Within DFT-LDA, monoclinic BaBiO3 (C2/m) (+4.5% uniaxial strain along [001], other dimensions held) is found to have a D(E) averaged from about 0.2 eV below to about 0.2 eV above EF of 0.096 states/eV per atom, a strain-induced change in total energy of 21.41 meV atom⁻¹ and a uniaxial tensile stress (negative in compression) of 9.021 GPa.